1. initially clean monoclinic HfO2(-111) with 6.9 O per nm² each replaced by 2 Cl, reaction O(surface) + 2 HCl(g) → 2 Cl(surface) + H2O(g), surface unit cell of 1.31 nm²: RPBE//r2SCAN+rVV10 (remark: not checked against measurements; a rebuilt layer, which a real surface needn't reach) mean reaction energy between zero coverage and this coverage -0.27 eV, average reaction energy from 5.3 per nm² to this coverage 0.25 eV
2. NiAl(110) slab, initially bare, with S surface coverage of 1.1 atoms per square nanometre, reaction S(g) → S(surface), surface unit cell of 0.92 nm²: RPBE//r2SCAN+rVV10 (remark: r2SCAN+rVV10 missed its lab check) mean reaction energy between zero coverage and this coverage -4.33 eV
3. Cl-covered Al(110) at a coverage of 4.4 Cl atoms/nm², starting from the clean surface, reaction HCl(g) → Cl(surface) + 1/2 H2(g), surface unit cell of 0.90 nm²: rev-vdW-DF2//r2SCAN+rVV10 (remark: r2SCAN+rVV10 missed its lab check) mean reaction energy between zero coverage and this coverage -1.45 eV
4. initially bare Mo(100), after adsorbing 1.3 Cl per nm², reaction 1/2 Cl2(g) → Cl(surface), 0.79 nm² cell: rev-vdW-DF2//r2SCAN+rVV10 (remark: r2SCAN+rVV10 missed its lab check; a rebuilt layer, which a real surface needn't reach; r2SCAN+rVV10's magnetism here may be an artefact) mean reaction energy between zero coverage and this coverage -3.16 eV
5. otherwise bare (10-10) surface of β-Si3N4 with 13.6 Cl adatoms per nm², reaction Cl(g) → Cl(surface), surface unit cell of 1.32 nm²: RPBE//r2SCAN+rVV10 (remark: not checked against measurements; a rebuilt layer, which a real surface needn't reach) mean reaction energy between zero coverage and this coverage -1.89 eV
6. (2×1)-reconstructed Si0.5Ge0.5(100) surface with every dimer atom capped by a single H, after adsorbing 6.5 × 10¹⁴ O atoms/cm², reaction 1/2 O2(g) → O(surface), surface unit cell of 1.23 nm²: r2SCAN+rVV10 (remark: this method missed its lab check on metals; a rebuilt layer, which a real surface needn't reach; one random arrangement of the alloy) mean reaction energy between zero coverage and this coverage -3.85 eV, average reaction energy from 3.3 per nm² to this coverage -3.84 eV
7. Ru(0001) precovered with 1/4 ML O in hcp hollow sites (2×2) after adsorption of 15.9 F atoms per nm², reaction F(g) → F(surface), surface unit cell of 1.01 nm²: r2SCAN+rVV10 (remark: this method missed its lab check; a rebuilt layer, which a real surface needn't reach) mean reaction energy between zero coverage and this coverage -3.48 eV
8. initially bare anatase TiO2(101), after adsorbing 1.7 HBr per nm², reaction HBr(g) → HBr(surface, split or whole), 1.16 nm² cell: RPBE//r2SCAN+rVV10 (remark: not checked against measurements) mean reaction energy between zero coverage and this coverage -0.49 eV, average reaction energy from 0.9 per nm² to this coverage -0.55 eV
9. AlN(0001) after 4.0 HF per nm² adsorb on a surface having three Al–NH2 and one Al–NH3 per four top-layer Al atoms, reaction HF(g) → HF(surface, split or whole), surface unit cell of 1.00 nm²: rev-vdW-DF2//r2SCAN+rVV10 (remark: not checked against measurements; the polar slab has an unscreened field) mean reaction energy between zero coverage and this coverage -1.70 eV, average reaction energy from 2.0 per nm² to this coverage -1.86 eV
10. initially bare Cu(111), after adsorbing 9.1 S per nm², reaction 1/2 S2(g) → S(surface), 0.66 nm² cell: RPBE//r2SCAN+rVV10 (remark: r2SCAN+rVV10 missed its lab check; a rebuilt layer, which a real surface needn't reach) mean reaction energy between zero coverage and this coverage -1.18 eV, average reaction energy from 6.1 per nm² to this coverage -0.79 eV
11. TiN(111), with a full layer of O in the places of the next N, after adsorbing 6.5 Cl per nm², reaction HCl(g) → Cl(surface) + 1/2 H2(g), surface unit cell of 0.93 nm²: rev-vdW-DF2//r2SCAN+rVV10 (remark: not checked against measurements; a rebuilt layer, which a real surface needn't reach) mean reaction energy between zero coverage and this coverage -0.61 eV
12. bare buckled-dimer Si(100), p(2×2) cell, following bromine adsorption to 13.5 × 10¹⁴ cm⁻², reaction HBr(g) → Br(surface) + 1/2 H2(g), surface unit cell of 1.18 nm²: rev-vdW-DF2//r2SCAN+rVV10 (remark: r2SCAN+rVV10 missed its lab check on metals; a rebuilt layer, which a real surface needn't reach) mean reaction energy between zero coverage and this coverage -1.15 eV